{"compound": "Sc2Te", "space_group": "P63mc", "method": "GGA-PBEsol", "volume [Å³ per atom]": 25.3}
{"compound": "Ni2CuAl3", "space_group": "Cmmm", "method": "r²SCAN", "lowest optical phonon at the zone centre (negative if imaginary) [cm⁻¹]": 86.75}
{"compound": "Y2BiSbS6", "space_group": "Pm", "method": "r²SCAN+SOC", "formation energy [eV per atom]": -1.34}
{"compound": "ordered In0.25Al0.75As0.5Sb0.5", "space_group": "R3m", "method": "GGA-PBEsol", "computed band gap [eV]": 0.35}
{"compound": "Nb3Pd", "space_group": "Pm-3n", "method": "r²SCAN", "density [g/cm³]": 9.244, "mean distance to the nearest neighbour [Å]": 2.662, "lattice constant a [Å]": 5.172, "mean distance from Pd to its 12 nearest neighbours [Å]": 2.891}
{"compound": "Zn6SeTe5", "space_group": "P3m1", "method": "GGA-PBEsol", "elastic Debye temperature [K]": 228.0}
{"compound": "Cu2ZnSnS4", "space_group": "I-4", "system": "-4.5% uniaxial strain along [001]", "method": "WC", "remark": "doubtful: the gap is so narrow that the bands may be crossed or inverted", "computed smallest direct gap [eV]": 0.062}
{"compound": "S", "space_group": "C2221", "method": "DFT-LDA", "lowest optical phonon at the zone centre (negative if imaginary) [cm⁻¹]": 89.45}